First-principles data

Task: estimate the DFT (LDA) result for a substitutional scandium atom in gray antimony (Sb) (6.25% Sc doping).
Answer: DOS within ~0.4 eV of EF 0.226 states/eV per atom

Task: estimate the DFT (r2SCAN) result for neutral antisite tin on the hafnium sublattice in HfZr₂SnSe₈ (P3̄m1) (pure-element reservoirs, 48-atom supercell) (remark: doubtful: it includes the strain energy of another functional's geometry).
Answer: ΔEf 3.86 eV

Task: estimate the HSE06+D3 result for As4O2SeS3 (Cm).
Answer: atomic volume 19.7 A^3/atom

Q: What does TM give for the (001) surface of Na4SnSe4 (P-421c) (3.6 Å film)?
A: The ionization potential (IP) is 5.56 eV.